Calculated properties

gaseous RhBr(CO)3, name: bromotricarbonylrhodium; ωB97X-D3(BJ); Rh–Br distance: 2.442 Å; length of the shortest bond between central Rh and ligand C: 1.871 Å; longest Rh–C distance from the central atom to a ligand: 1.946 Å; minimum bond angle θ(Br–Rh–C): 86 deg; largest ∠Br–Rh–C: 180 deg; narrowest C–Rh–C angle: 94 deg